First-principles data

SCAN gives monoclinic ZrPtSn₂S₈ (space group C2/m, #12) (remark: doubtful: it includes the strain energy of another functional's geometry) a formation energy of -0.8 eV/atom.

DFT (LDA) predicts that monoclinic Ba₂BiNbO₆ (space group C2/m, #12) has a formation energy of -2.8 eV/atom.

DFT (r2SCAN) gives tetragonal CuAuSn (space group I4/mmm, #139) (under biaxial strain of +1% in the (001) plane) a lattice constant a of 4.161 Å, a lattice constant c of 12.64 Å, a density of 11.50 g/cm³, a mean distance to the nearest neighbour of 2.683 Å, a shortest distance from Cu to its first shell of neighbours of 2.653 Å and a longest distance from Cu to its first shell of neighbours of 2.943 Å.

hybrid DFT (HSE06) predicts that rhombohedral NaLaZr₂O₆ (space group R3, #146) (-2.25% uniaxial deformation along [11̄00], cell otherwise fixed) has a calculated band gap of 5.6 eV.

DFT-PBEsol predicts that orthorhombic Co₃Au₂AgPb₂ (space group Amm2, #38) has a density of states within about 0.2 eV of the Fermi level of 0.981 states/eV per atom, a spin polarisation near the Fermi level of -63.84 % and a largest spin moment on one atom of 1.744 μB.

PET-OMat-S (machine-learned potential) gives tetragonal NbW₄Mo₅ (space group P4/mmm, #123) a formation energy of 0.0 eV/atom.

SCAN predicts that FeRhIr4 (space group Amm2) has a calculated band gap of 0.0 eV.

DFT (r2SCAN) predicts that orthorhombic AgCuIn₂S₄ (space group Ama2, #40) has a formation energy of -0.6 eV/atom.